Computed values

Within HSE06, a defect pair of F at an interstitial site and a Zn atom occupying a Ga lattice site (Fᵢ–Zn_{Ga}) in GaN (charge -1, spin 1/2, about Cs symmetry, nucleus: Ga with 4 N at 1.89 to 1.96 Å, 1.89 Å from the atom with the most spin) (remark: the isotropic part lacks core polarization) is found to have a principal ⁶⁹Ga hyperfine value (smallest in size) of -97.7 MHz, a principal ⁶⁹Ga hyperfine value (middle in size) of -105 MHz and a principal ⁶⁹Ga hyperfine value (largest in size) of -106 MHz.